{"formula": "Hg1 Se2 Te2 Zn3", "sg": "P3m1, #156", "case": "uniaxially strained by +3% along [11-20]", "xc": "BLYP", "energy relative to the unstrained cell [meV/atom]": 3.286, "uniaxial stress, positive in tension [GPa]": 1.215}
{"formula": "Al2O3", "sg": "R3m", "case": "+1.5% biaxial strain in the (0001) plane", "xc": "r2SCAN meta-GGA", "energy relative to the unstrained cell [meV/atom]": 6.922, "mean in-plane stress, positive in tension [GPa]": 8.399}
{"formula": "ordered Sr0.2Ca0.8O", "sg": "C2/m, #12", "case": "+0.8% equibiaxial strain in (001)", "xc": "rigid-ion Morse (force field)", "energy relative to the unstrained cell [meV/atom]": 1.172, "mean in-plane stress, positive in tension [GPa]": 1.621}
{"formula": "LiNbO3-type zinc metagermanate", "case": "uniaxially strained by -2% along [11-20]", "xc": "rigid-ion Morse (force field)", "energy relative to the unstrained cell [meV/atom]": 3.965, "uniaxial stress, positive in tension [GPa]": -6.740}
{"formula": "Al1 B2 P3", "sg": "P3m1, #156", "case": "uniaxially strained by -1.5% along [0001]", "xc": "PET-OMat-S (machine-learned potential)", "energy relative to the unstrained cell [meV/atom]": 2.775, "uniaxial stress, positive in tension [GPa]": -4.085}
{"formula": "Ba2SrH3O3Br3", "sg": "R3", "case": "+2% uniaxial strain along [11-20], other dimensions held", "xc": "optB88-vdW", "energy relative to the unstrained cell [meV/atom]": 1.694, "uniaxial stress, positive in tension [GPa]": 1.242}
{"formula": "Al4 Ga4 Se7 Te1", "sg": "P3m1, #156", "case": "uniaxially strained by -1% along [11-20]", "xc": "rVV10", "energy relative to the unstrained cell [meV/atom]": 0.649, "uniaxial stress, positive in tension [GPa]": -0.798}
{"formula": "S1 Se1 W1", "sg": "R3m, #160", "case": "+1% equibiaxial strain in (0001)", "xc": "DFT-LDA", "energy relative to the unstrained cell [meV/atom]": 2.962, "mean in-plane stress, positive in tension [GPa]": 2.692}
{"formula": "In6 Ir1", "sg": "P4/mmm, #123", "case": "+3% equibiaxial strain in (110)", "xc": "HISS", "remark": "doubtful", "energy relative to the unstrained cell [meV/atom]": 9.722}
{"formula": "NbPd2", "sg": "Immm", "case": "-1% biaxial strain in the (100) plane", "xc": "PET-OMat-S (machine-learned potential)", "energy relative to the unstrained cell [meV/atom]": 2.789, "mean in-plane stress, positive in tension [GPa]": -2.838}
{"formula": "laitakarite (Bi4Se3)", "case": "uniaxially strained by -4.5% along [1-100]", "xc": "GFN1-xTB (tight binding)", "energy relative to the unstrained cell [meV/atom]": 8.822, "uniaxial stress, positive in tension [GPa]": -2.186}
{"formula": "Cd3 S1 Se2 Te1 Zn1", "sg": "Cm, #8", "case": "uniaxially strained by +3% along [010]", "xc": "DFT (PBEsol)", "energy relative to the unstrained cell [meV/atom]": 3.521, "uniaxial stress, positive in tension [GPa]": 1.385}
{"formula": "F5 Fr2 Nb1 O1", "sg": "I4mm, #107", "case": "uniaxially strained by -3% along [100]", "xc": "DFT (PBEsol)", "energy relative to the unstrained cell [meV/atom]": 0.850, "uniaxial stress, positive in tension [GPa]": -0.401}
{"formula": "CsAgHfF6", "sg": "P312", "case": "+4.5% shear strain between [1-100] and [11-20]", "xc": "DFT (PBEsol)", "energy relative to the unstrained cell [meV/atom]": 0.596, "shear stress [GPa]": 0.199}
{"formula": "As1 Ba1 F1", "sg": "Cmcm, #63", "case": "-2% equibiaxial strain in (001)", "xc": "r2SCAN+SOC", "energy relative to the unstrained cell [meV/atom]": 6.612, "mean in-plane stress, positive in tension [GPa]": -2.269}
{"formula": "H4SnP2F2", "sg": "C2/m", "case": "-1% biaxial strain in the (001) plane", "xc": "PET-OMAD-S+D3(BJ) (machine-learned potential)", "energy relative to the unstrained cell [meV/atom]": 0.555, "mean in-plane stress, positive in tension [GPa]": -0.646}
{"formula": "Ba2Nb2O7", "sg": "C2/m", "case": "-3% uniaxial strain along [010]", "xc": "r2SCAN meta-GGA", "energy relative to the unstrained cell [meV/atom]": 0.942, "uniaxial stress, positive in tension [GPa]": -0.466}
{"formula": "orthorhombic ZnSiN2", "sg": "Pna21", "case": "+1% biaxial strain in the (001) plane, other dimensions held", "xc": "r2SCAN meta-GGA", "energy relative to the unstrained cell [meV/atom]": 3.320, "mean in-plane stress, positive in tension [GPa]": 5.061}
{"formula": "Ga4 Hf1 Sc3 Ta4", "sg": "I4mm, #107", "case": "uniaxially strained by -3% along [100]", "xc": "DFT (PBEsol)", "remark": "doubtful", "energy relative to the unstrained cell [meV/atom]": 14.33}
{"formula": "ordered Mg0.2Cd0.8Te", "sg": "R3m, #160", "case": "uniaxially strained by +2.25% along [1-100]", "xc": "r2SCAN+rVV10", "energy relative to the unstrained cell [meV/atom]": 2.097, "uniaxial stress, positive in tension [GPa]": 0.886}
{"formula": "3R-gallium selenide", "case": "uniaxially strained by +2% along [1-100]", "xc": "r2SCAN+D3(BJ)", "energy relative to the unstrained cell [meV/atom]": 2.830, "uniaxial stress, positive in tension [GPa]": 1.839}
{"formula": "Cd1 Hg1 S3 Se1 Zn2", "sg": "Amm2, #38", "case": "+1.5% equibiaxial strain in (100)", "xc": "Stillinger-Weber (force field)", "energy relative to the unstrained cell [meV/atom]": 3.883, "mean in-plane stress, positive in tension [GPa]": 1.780}
{"formula": "ordered Ga0.25Al0.75N", "sg": "Amm2, #38", "case": "-1% equibiaxial strain in (001)", "xc": "r2SCAN meta-GGA", "energy relative to the unstrained cell [meV/atom]": 2.117, "mean in-plane stress, positive in tension [GPa]": -3.066}
{"formula": "Cd1 Cu2 S2 Si1 Te2", "sg": "C2, #5", "case": "uniaxially strained by -1% along [001]", "xc": "PET-OMat-S (machine-learned potential)", "energy relative to the unstrained cell [meV/atom]": 0.332, "uniaxial stress, positive in tension [GPa]": -0.440}